Simulation summary

At the PET-OMAD-S (machine-learned potential) level, Sc4Ga3AlN8 (Pm) shows a bulk modulus B of 129 GPa.